Calculated properties

At the r2SCAN+D3(BJ) level, BiSbSe2Te in R3m shows a volume of 29.8 Å³ per atom.
According to HSE06@PBE, Sr2AlSbO6 in Fm-3m has a calculated smallest direct gap of 3.582 eV.